First-principles data

Hf5Se4 (I4/m), (110) surface, 7.3 Å film; HSE06; workfunction: 3.4 eV
tetragonal CoPtZr₄ (P4/mcc), (101) face, 8.3 Å film; r2SCAN; workfunction: 3.6 eV
Sc3Pt2Ag3 (P31m), neutral Ag-on-Pt antisite, 24-atom cell; r2SCAN+SOC; DOS near EF (about ±0.4 eV): 0.557 states/eV per atom
cubic LaPdSi (P2₁3), Y substitutional on La (Y_La), 1 in 8; r2SCAN; ΔE_sub: 0.1 eV
BaSrGe3 (Cmcm), (100) surface, 9.7 Å film; PBEsol; workfunction: 3.2 eV
rhombohedral C₃Hf₄ (R3̄m), (112̄0) face, 8.2 Å film; MS-B86bl; workfunction: 3.1 eV
Sn2Si3C2Ge3 (C2), Al substituting for Sn, 1 in 6; PBEsol; ΔE_sub: -0.4 eV
Ga2Te5 (C2/m), sheet, 1 layer; r2SCAN+D3(BJ); E_vac − E_VBM: 5.1 eV
trigonal AlCu₂ (P3̄m1), (101̄0) face, 14.2 Å film; r2SCAN+D3(BJ)-ATM; theoretical band-gap energy: 0.0 eV
Mg3Zn3S5Se (Cm), (010) surface, 5.9 Å film; LDA; CBM depth below vacuum: 3.5 eV
In3GaTe4 (R-3m), (11-20) surface, 4.3 Å film; HISS; theoretical band-gap energy: 1.2 eV
monoclinic Se₈Sn₂Zr₃ (C2/m), (110) face, 6.7 Å film; PBEsol; specific surface energy: 0.4 J/m2
monoclinic Co₂Ni₃Pt₂ (C2/m), (100) face, 12.0 Å film; PBEsol; specific surface energy: 2.7 J/m2
tetragonal ScV₂ (I4/mmm); SevenNet-l3i5 (machine-learned potential); single-crystal elastic constant C11: 206.4 GPa; single-crystal elastic constant C12: 66.69 GPa; single-crystal elastic constant C13: 107.9 GPa; single-crystal elastic constant C33: 182.2 GPa; single-crystal elastic constant C44: 22.32 GPa
monoclinic Ge₅Si (C2/m), (100) face, 11.9 Å film, hydrogen-capped; HSE06; theoretical minimum vertical band gap: 1.495 eV; surface energy γ relative to the bulk crystal and gas-phase H₂: 0.263 J/m2
Ta5Nb3C2N2 (P3m1), neutral Ta vacancy (site 3 of 5), 48-atom cell, from the pure elements; rMS-RPBEl (remark: doubtful: it includes the strain energy of another functional's geometry); energy of formation: 2.8 eV
orthorhombic ordered In₀.₅Ga₀.₅Se (Pmma), sheet, 2 layers; r2SCAN+D3(BJ); E_vac − E_VBM: 5.8 eV
orthorhombic AlCoNb (Amm2), neutral Al-on-Co antisite (Al_Co) (site 2 of 3), 36-atom cell; HSE06; DOS near EF (about ±0.4 eV): 0.570 states/eV per atom
tetragonal Al₉NbTa₂ (I4/mmm), Pb substitutional on Al (Pb_Al) (site 4 of 4), 1 in 36; SevenNet-l3i5 (machine-learned potential); ΔE_sub: 1.8 eV
triclinic CuO₄Sr (P1̄); HSE06; theoretical minimum vertical band gap: 2.320 eV
hexagonal B₄ScV (P6/mmm), (112̄0) face, 9.1 Å film; OFR2; theoretical band-gap energy: 0.0 eV
orthorhombic Ga₂Y₉Zn (Cmmm); r2SCAN; mean Ga–neighbor distance (8 nearest neighbors): 3.083 Å
monoclinic NbS₄Se₂Sn₂ (C2/m); r2SCAN+D3(BJ); DOS near EF (about ±0.4 eV): 0.280 states/eV per atom
tetragonal Cu₃O₆Sr₂Y (P4/mmm); MACE-MPA-0 (machine-learned potential) (remark: without LO-TO splitting); maximum zone-center phonon frequency (no LO-TO splitting): 633 1/cm